Calculated properties

* TlAgCu2F8 (space group I422): r²SCAN+U sizes of spin moments (with spin-orbit coupling, Cu) 0.78 μB
* TaNi<sub>2</sub>Te<sub>2</sub>Se (space group P2<sub>1</sub>/m): r²SCAN+rVV10 plasma frequency 2.19 eV, rms Fermi velocity 3.33 ×10⁵ m/s, resistivity times mean free path 37.4 ×10⁻¹⁶ Ω m², lowest plasma frequency 0.74 eV, highest plasma frequency 3.49 eV, resistivity times mean free path along best axis 15.2 ×10⁻¹⁶ Ω m²
* MgRhAu<sub>2</sub> (space group I4/mmm): DFT (r2SCAN) electrons per atom (filled shells, Rh 4d) 8.7, band centre from the Fermi level (filled shells, Rh 4d) -1.63 eV, electrons per atom (filled shells, Au 5d) 9.8, band centre from the Fermi level (filled shells, Au 5d) -4.70 eV
* CaYNi4Sn2 (space group P-6m2): DFT (r2SCAN) unscreened plasma energy of free electrons 5.18 eV, least unscreened plasma energy over polarisations 3.95 eV, lowest plasmon 13.27 eV, plasmonic quality −ε1/ε2 at 633 nm 0.26, sunlight absorbed by an opaque piece 42 %, daylight through a 10 nm film 39 %